| formula | space group | method | lowest zone-center optical phonon frequency [cm-1] | maximum zone-center phonon frequency without the nonanalytic correction [cm-1] |
|---|---|---|---|---|
| monoclinic MgScTi3V3N8 | Cm | r²SCAN | 174 | 648 |
| tetragonal Co4Rh5Be3 | P4/mmm | r²SCAN | 64 | 460 |